DFT results

Zr2AlN (R-3m), in the Zr2InN lattice by LDA -> density of electronic states g(E) within roughly 0.2 eV on either side of the Fermi level 0.403 states/eV per atom, ⟨vF⟩ 4.087 10⁵ m/s
SrNiRuSiGe (C2221) by rSCAN -> density of electronic states g(E) within roughly 0.4 eV on either side of the Fermi level 0.399 states/eV per atom
MnRuPtAl (F-43m) by PET-OMat-S (machine-learned potential) -> VRH shear modulus G 97.85 GPa, isotropic Young's modulus in the Voigt–Reuss–Hill (VRH) scheme 252.6 GPa, C11 296.6 GPa, C12 153.3 GPa, C44 120.6 GPa, Voigt-Reuss-Hill Poisson ratio ν_VRH 0.291
BaCu2GeS3Se (P1), +1% biaxial strain in the (100) plane by r²SCAN+D3(BJ) -> average volume per atom 22.7 Å^3/atom
orthorhombic copper germanium selenide by r2SCAN -> a-axis lattice constant 3.987 Å, cell parameter along the b axis 11.72 Å, lattice parameter c 5.538 Å, calculated density 5.602 g/cm³, average nearest-neighbour interatomic distance 2.386 Å, shortest interatomic distance involving Cu 2.387 Å [measured: a = 5.589, c = 5.485 Å (298 K, on the paper's own axes), density = 5.57 g/cm³]
Rb2K3AgO2Te (Pmm2), +2% biaxial strain in the (100) plane by r2SCAN -> static εr 7.6
In4N2PBi (P3m1) by PET-OMat-S (machine-learned potential) (remark: without LO-TO splitting) -> ω_max(Γ) 537 cm-1
In2Ga2P3Bi (Cmm2) by HISS+SOC -> calculated smallest direct gap 0.265 eV
C5H3ClN2O2 (P1) by vdW-DF3-opt1 -> calculated energy gap 2.37 eV
GaAl2P3 (I-4m2), 2 GPa by PET-OMat-S (machine-learned potential) -> average volume per atom 20.4 Å^3/atom
LaNi3Cu2 (P6/mmm) by HISS+SOC -> calculated energy gap 0.00 eV [measured: band gap = 0 eV (Haucke compound, a metal, no gap)]
CdHgZn3S5 (Imm2) by LDA -> calculated energy gap 0.97 eV